Simulation summary

Calculations on Rh3Te4 (C2/m) with r²SCAN-L yield a calculated band gap of 0.00 eV. Measurements on it find a band gap of 0 eV (Cr3S4 type, metallic, no gap).